{"compound": "amorphous In-Ga-Zn-O (In:Ga:Zn = 1:2:1)", "system": "Ga atom (bonded to 5 O; to 4 O without the defect; 1.94 Å from the defect) at an O vacancy (charge +2; the missing O was bonded to 1 In and 2 Ga; nearest metals In at 1.8 Å, Ga at 1.9 Å, Ga at 2.2 Å, Ga at 3.5 Å and Zn at 3.7 Å)", "method": "r2SCAN", "remark": "not checked against measurements; a learned potential made the glass; includes a lasting rearrangement of the glass; without the cell's charged background, about 0.2 eV higher per unit of positive charge; with the core hole its sign may differ", "initial-state gallium 1s core-electron binding energy minus its mean value in the film without defects [eV]": -0.08, "change in the atom's initial-state Ga 1s binding energy on introducing the defect [eV]": -0.19}
{"compound": "o-HfO2:Ce (Pca2₁, 12.5% of cations) with the dopants filling successive neighbouring cation planes stacked along [010]", "system": "homogeneous switching via polar/spacer layer exchange, stress-free Hf28Ce4O64 cell", "method": "LDA", "remark": "the same calculation in r2SCAN+rVV10 missed its lab check; another path to the same state is lower; real films switch at far lower fields", "intrinsic coercive field from the maximum slope of the switching path, forward [MV/cm]": 18.1, "intrinsic coercive field for backward switching, from the steepest slope of the energy path [MV/cm]": 18.0}
{"compound": "ZB InP", "system": "indium-site tantalum, neutral charge state, spin magnetic moment 2 μB", "method": "r²SCAN + T-matrix and Boltzmann transport", "remark": "this method missed its lab check; leaves out scattering by the defect's spin or reorientation", "defect concentration for a 10% reduction in lattice thermal conductivity at room temperature [per cm³]": 1.5e+19, "defect concentration for a 50% reduction in lattice thermal conductivity at room temperature [per cm³]": 2.1e+20}
{"compound": "gaseous MoOS", "system": "name: oxosulfidomolybdenum", "method": "ωB97M-V//ωB97X-D3(BJ)", "Mo 5s character of the added electron's orbital in the geometry-optimised anion [%]": 42, "Mo 4d character of the added electron's orbital in the geometry-optimised anion [%]": 31, "O 2p character of the added electron's orbital in the geometry-optimised anion [%]": 11, "S 3p character of the added electron's orbital in the geometry-optimised anion [%]": 5, "excess-electron orbital weight outside the occupied free-atom shells (relaxed anion) [%]": 12, "RMS radius of the excess-electron orbital in the relaxed anion [Å]": 1.8}
{"compound": "O vacancy in a stack of orthorhombic Hf0.5Zr0.5O2 between TiN(111) electrodes", "system": "3.6 Å from the surface atomic plane of the electrode at interface 2, on an orthorhombic Hf0.5Zr0.5O2 site coordinated to 2 Hf and 1 Zr, areal concentration 6.3×10¹³ cm⁻²", "method": "HSE06", "remark": "one site in one model; includes a false magnetism of the electrode; far spins add noise; not checked against measurements", "formation energy at the metal gate Fermi level, chemical potential from O2 molecules [eV]": 6.21, "O scavenging energy, site to electrode interstitial (negative if favorable) [eV]": 7.49, "O scavenging energy with this site's O substituting at an already empty N site in the electrode (negative = energy gain) [eV]": 1.83, "E(O moved to nearer interface) − E(O at this site) [eV]": 0.71}
{"compound": "tetragonal P42/nmc HfO2 with Sc substituting 12.5% of the cation sites and F substituting 6.25% of the anion sites", "system": "fully relaxed Hf28Sc4O60F4 supercell, one special quasi-random structure", "method": "LDA", "remark": "not checked against measurements; the tetragonal cell is distorted, and is tetragonal only on average", "mean electronic dielectric constant": 5.00}
{"compound": "O-covered Mo(110) (0.50 ML, threefold sites, 2×1)", "system": "N atom (bonded to 2 H and C, and to Mo of the surface) of intact adsorbed BuNH2, adsorbed at an areal density of 0.89/nm²", "method": "r²SCAN ΔSCF on r²SCAN+rVV10 geometries", "remark": "not checked against measurements", "core-level N 1s binding-energy shift (relative to N bonded to 2 H and C in gaseous BuNH2, after adding the adsorbate-free surface's work function) [eV]": 0.22, "initial-state part of the N 1s shift (relative to N bonded to 2 H and C in gaseous BuNH2, after adding the adsorbate-free surface's work function) [eV]": 3.02, "final-state (screening) part of the N 1s shift (relative to N bonded to 2 H and C in gaseous BuNH2, after adding the adsorbate-free surface's work function) [eV]": -2.80}
{"compound": "amorphous SiO2 film surface with an areal OH density of 4.1/nm²", "system": "reaction CF3C2H4SH → C3H4F3S* + H* (by S-H scission, opening one of the surface's Si-O bonds), 1.45 nm² periodic slab model", "method": "HSE06-D3(BJ)//r²SCAN+rVV10", "remark": "r2SCAN+rVV10 missed its lab check on barriers; a lower path may exist; one patch of a glass that a learned potential made; the slab has a lower form", "activation energy Ea referenced to the adsorbed state [eV]": 1.53, "ETS relative to the separated reactants [eV]": 0.77}
{"compound": "zinc blende GaN with Mg on 12.5% of the cation sites and Si on 12.5% of the cation sites", "system": "stress-free, one quasi-random Ga36Mg6Si6N48 cell", "method": "PBEsol", "remark": "not checked against measurements", "total energy difference with respect to the wurtzite phase [meV per formula unit]": -18.1}
{"compound": "In2O3 in the amorphous phase", "system": "O atom (bonded to 3 In at 2.04 to 2.11 Å), defect-free, melt-quenched sample 2", "method": "HSE06 on r²SCAN geometries", "remark": "such values missed their lab check; a learned potential made the glass; the sign means little, as η is near 1", "¹⁷O quadrupole coupling constant (C_Q) [MHz]": -3.83}
{"compound": "orthorhombic Pca2₁ HfO2", "system": "epitaxially strained to the (011) plane of the polar phase at +1% biaxial strain, in its own lowest-energy orientation", "method": "r²SCAN+rVV10", "effective coordination number of Hf": 6.8, "mean bond length around Hf [Å]": 2.137, "effective coordination number of O": 3.4, "mean bond length around O [Å]": 2.136}
{"compound": "an O vacancy with added F near the interface of amorphous HfO2 on amorphous InGa3Zn2O8", "system": "2.5 Å into the amorphous InGa3Zn2O8 from interface 1", "method": "HISS", "remark": "one site in one model; shallow levels aren't counted", "stable charge state q for any EF in the a-InGa3Zn2O8 gap [e]": 1}